Calculations on a surface Ga atom (bonded to 3 N, and to C of the adsorbate; 0.1 Å above the adsorbate-free surface's top heavy atom) beside intact adsorbed Pt(MeCp)Me3 on clean GaN(10-10) slab (coverage 1.01 per nm²) with PBEsol ΔSCF on r²SCAN+rVV10 geometries (remark: its lab check passed, but had no case like this; partly dissociated, with a bond stretched by over 18%; its calibration, in a metal, may not carry over; at best metastable, as a reacted form is lower) yield a binding energy E_b of the gallium 2p3/2 level with respect to the vacuum level of the surface without adsorbates (calibrated to one measured line) of 1121.31 eV. With PBEsol ΔSCF on r²SCAN+rVV10 geometries, we obtain for a surface Ga atom (bonded to 3 As, and to Cl of the adsorbate; 0.2 Å below the adsorbate-free surface's top heavy atom) beside reacted SiHCl3 (split into Cl2HSi (on As) and Cl (on Ga)) on clean GaAs(110) slab (coverage 0.74 per nm²) (remark: its lab check passed, but had no case like this; its calibration, in a metal, may not carry over; other products may be lower) a binding energy E_b of the gallium 2p3/2 level with respect to the vacuum level of the surface without adsorbates (calibrated to one measured line) of 1121.81 eV. Calculations on a surface Ga atom (bonded to 3 O, and to N of the adsorbate; level with the adsorbate-free surface's top heavy atom) beside the adsorbed product of the step NH3 → NH2* + H* (NH3 dissociates at a bond to H) on bare β-Ga2O3(010) (coverage 0.73 per nm²) with r²SCAN ΔSCF on r²SCAN+rVV10 geometries (remark: its lab check passed, but had no case like this; the surface is metastable, as it has a lower form; its calibration, in a metal, may not carry over; the product may have lower forms) yield a binding energy E_b of the gallium 2p3/2 level with respect to the vacuum level of the surface without adsorbates (calibrated to one measured line) of 1123.04 eV. With PBEsol ΔSCF on r²SCAN+rVV10 geometries, we obtain for a surface Ga atom (bonded to 3 As, and to O of the adsorbate; 0.6 Å below the adsorbate-free surface's top heavy atom) beside intact adsorbed RuO4 on clean In0.5Ga0.5As(110) slab (coverage 0.69 per nm²) (remark: its lab check passed, but had no case like this; the alloy is an ordered stand-in; its calibration, in a metal, may not carry over; a bond of the surface opens) a binding energy E_b of the gallium 2p3/2 level with respect to the vacuum level of the surface without adsorbates (calibrated to one measured line) of 1121.50 eV.